DFT results

Q: What does HSE06@PBE give for Cd3ZnTe4 [Cm] (+3% biaxial strain in the (001) plane, other dimensions held)?
A: The calculated smallest direct gap is 1.175 eV.

Task: estimate the PBE+U result for BaSr3V2O9 (barium strontium vanadium oxide) [P63/mmc].
Answer: net magnetic moment 0.00 μB/atom

Q: What does PET-OMAD-S (machine-learned potential) give for In3Ag5O4 (indium silver oxide) [Cm] (at p = 10 GPa)?
A: The volume is 15.7 Å³/atom.

Q: What does DFT-PBEsol give for BaSrRu2O6 (barium strontium ruthenium oxide) [P4/mmm] (remark: doubtful)?
A: The largest spin moment on one atom is 1.157 μB.

Q: What does WC give for Au4InBi [P-6m2] (at 8 GPa)?
A: The calculated band gap is 0.00 eV.

Task: estimate the PBE+D3(BJ) result for W2Mo2S3Se5 [P3m1] (+1.5% biaxial strain in the (0001) plane, other dimensions held).
Answer: mean distance to the nearest neighbour 2.479 Å, shortest distance from Mo to its first shell of neighbours 2.421 Å and longest distance from Mo to its first shell of neighbours 2.536 Å

Q: What does DFT-PBE give for GaInPAs [P-4m2]?
A: The lowest optical phonon at the zone centre (negative if imaginary) is 52.84 cm⁻¹.

Q: What does r2SCAN+D3(BJ) give for MoTaS2Se2 [P-6m2]?
A: The formation energy is -1.02 eV/atom.